DFT results

Compound; Case; Method; Remark; Result
bare Ru(0001) slab; "surface Ru atom (bonded to 9 Ru, and to Si of the adsorbate; level with the adsorbate-free surface's top heavy atom; one of 2 alike) beside intact adsorbed SiH2, surface coverage 0.99 nm⁻²"; RPBE ΔSCF on r²SCAN+rVV10 geometries; "its lab check passed, but had no case like this; partly dissociated, with a bond stretched by over 18%; at best metastable, as a reacted form is lower"; "binding energy of the Ru 3d5/2 photoemission line (zero at the Fermi level, calibrated using one measured line) 279.60 eV; Ru 3d5/2 binding energy shift relative to the substrate peak -0.39 eV"
bare, unpassivated (110) RuAl; "surface Ru atom (bonded to 6 Al and 4 Ru, and to C and Al of the adsorbate; 0.2 Å above the adsorbate-free surface's top heavy atom) beside intact adsorbed AlMe2(OiPr), surface coverage 1.00 nm⁻²"; RPBE ΔSCF on r²SCAN+rVV10 geometries; "its lab check passed, but had no case like this; its calibration, in a metal, may not carry over; at best metastable, as a reacted form is lower"; binding energy of the Ru 3d5/2 photoemission line (zero at the Fermi level, calibrated using one measured line) 278.89 eV